Calculated properties

At the GGA-PBEsol level, a neutral Si vacancy (site 5 of 8) in SnGe5Si8 [Cm] (28-atom cell) shows a calculated energy separation between the highest filled and lowest empty states of 0.000 eV.